Simulation summary

Q: What does DFT (LDA) give for NiPtPd8Bi2 (C2/m) (at 1.5 GPa)?
A: The density of states within about 0.4 eV of the Fermi level is 0.902 states/eV per atom.

Q: What does hybrid DFT (HSE06) give for GaAl₂B₂P₅ (Imm2)?
A: The theoretical band gap is 1.19 eV.

Q: What does DFT (r2SCAN) give for LiAg4F5 (I4/m)?
A: The lattice constant a is 7.423 Å, the lattice constant c is 4.597 Å, the density is 6.994 g/cm³ and the mean distance to the nearest neighbour is 2.169 Å.

Q: What does DFT (r2SCAN) give for Sr5CaMg2Ag4 (I4/mmm)?
A: The density of states within about 0.4 eV of the Fermi level is 0.754 states/eV per atom, the shear modulus (Hill average) is 11.80 GPa, the Young's modulus (Hill average) is 30.93 GPa, the elastic constant C11 is 45.69 GPa, the elastic constant C12 is 17.41 GPa and the elastic constant C13 is 21.33 GPa.

Q: What does PET-OMat-S (machine-learned potential) give for RbBaAgVSe4 (I-4)?
A: The lowest optical phonon at the zone centre (negative if imaginary) is 26.93 cm⁻¹.

Q: What does HSE06+D3 give for Hf2TiS6 (P-3m1) (-1% biaxial strain in the (0001) plane)?
A: The volume is 21.3 Å³/atom.

Q: What does PET-OMAD-S (machine-learned potential) give for Al₃Pb (Pm3̄m)?
A: The highest zone-centre vibration of the computed cell is 188.4 cm⁻¹.

Q: What does DFT (r2SCAN) give for Ga₃AlP₄ (P4̄m2) (-0.75% biaxial strain in the (001) plane)?
A: The volume is 20.1 Å³/atom.

Q: What does DFT (LDA) give for τ-manganese aluminum (remark: without LO-TO splitting)?
A: The highest zone-center phonon is 353 cm-1.

Q: What does DFT-PBEsol give for CrWPt₁₀ (I4/mmm)?
A: The density of states within about 0.4 eV of the Fermi level is 1.102 states/eV per atom, the spin polarisation near the Fermi level is 1.51 %, the shear modulus (Hill average) is 99.71 GPa, the Young's modulus (Hill average) is 268.0 GPa, the highest zone-centre vibration of the computed cell is 265.7 cm⁻¹ and the largest spin moment on one atom is 1.183 μB.

Q: What does SevenNet-l3i5+D3(BJ) (machine-learned potential) give for Xe (P63/mmc) (remark: without LO-TO splitting)?
A: The highest zone-center phonon is 30 cm-1.

Task: estimate the DFT-PBEsol result for Rb3NbSe4 (I-43m).
Answer: formation energy -1.05 eV/atom

Q: What does DFT (r2SCAN) give for PbSi₂CGe₂ (P3m1)?
A: The lattice constant a is 3.864 Å, the lattice constant c is 9.462 Å, the density is 5.710 g/cm³, the mean distance to the nearest neighbour is 2.207 Å, the shortest distance from C to its first shell of neighbours is 1.871 Å and the longest distance from C to its first shell of neighbours is 1.871 Å.

Task: estimate the hybrid DFT (HSE06) result for Ag₂Ga₂GeO₆ (C2/m) (at 3 GPa) (remark: without LO-TO splitting).
Answer: highest zone-center phonon 693 cm-1

Task: estimate the DFT-PBEsol result for Li₂ScO₆I (R3̄) (at 8 GPa) (remark: without LO-TO splitting).
Answer: highest zone-center phonon 795 cm-1

Q: What does SevenNet-0 (machine-learned potential) give for Zr₄O₂SbS (P6̄m2)?
A: The formation energy is -1.57 eV/atom.

Q: What does HISS give for SrCuFeB2 (I-4m2) (remark: doubtful)?
A: The volume is 15.2 Å³/atom.

Task: estimate the DFT (LDA) result for MgLaCuP₂ (P3m1).
Answer: formation energy -0.93 eV/atom

Q: What does SOGGA give for V₂CuC (R3m)?
A: The density of states within about 0.2 eV of the Fermi level is 0.919 states/eV per atom and the mean Fermi velocity is 2.326 10⁵ m/s.

Task: estimate the HISS result for TaNiGe₂ (P4/mmm).
Answer: theoretical band gap 0.00 eV

Q: What does DFT (r2SCAN) give for Ti₂Se (P6₃/mmc)?
A: The density is 5.513 g/cm³, the mean distance to the nearest neighbour is 2.592 Å, the lattice constant a is 3.283 Å, the lattice constant c is 11.27 Å and the mean distance from the Ti site to its 6 nearest neighbours is 2.711 Å.

Task: estimate the DFT (r2SCAN) result for YPd₅Ga (P4/mmm).
Answer: resistivity at 300 K 9.2 μΩ cm

Q: What does Hartree-Fock give for YCuOS (P4/nmm) (at 5 GPa)?
A: The lowest optical phonon at the zone centre (negative if imaginary) is 49.49 cm⁻¹.

Q: What does BLYP give for TiRuCN (I4̄m2) (remark: doubtful: it includes the strain energy of another functional's geometry)?
A: The formation energy is -0.25 eV/atom.